Task: estimate the r2SCAN (VASP) result for interstitial Li at the quadruple Shockley stacking fault (4,4) on (0001) in SiC (space group P63mc) (4H polytype, Zhdanov numbers counted towards the Si face, charge +1) (remark: not checked against measurements; uncertain by about 0.01 eV from the potential step across the fault).
Answer: E<sub>seg</sub> to the most favorable site near the polar fault's center, referenced to the side where the guest is lower in energy (negative = binding) 0.066 eV

Q: What does rev-vdW-DF2 give for H in place of one Ni atom 1.4 Å below the Al-terminated NiAl(100) surface (H sits at the side of the vacancy, whose formation is included) (remark: this method missed its lab check on pure metals; metastable, as the impurity lies lower away from the site; reference state: run without spin, though it may be magnetic)?
A: The seg. energy (ref. like site at depth 4.3 Å, negative favors this site) is -0.27 eV.